First-principles data

crystal & space group & theory & E$_f$ [eV/atom] \\
\hline
Ag$_2$CuTi & Pmmn & r2SCAN & 0.08 \\